Calculated properties

## (101) surface of α-cristobalite SiO<sub>2</sub> with a single-silanol density of 4.9 nm⁻², surface O atom (bonded to Si, and to Al of the adsorbate; 0.3 Å below the adsorbate-free surface's top heavy atom) beside the adsorbed product of the step O-SiMe3* + AlMe3 → O-AlMe2* + SiMe4 (earlier: SiMe3(NMe2) binds at O-H and loses NMe2 as HNMe2), θ = 0.61 nm⁻²
r²SCAN on r²SCAN+rVV10 geometries results
remark: the product may have lower forms
O Bader charge (ground state): -1.63 e
QTAIM charge of O in the presence of the core hole, including the hole's charge: -0.90 e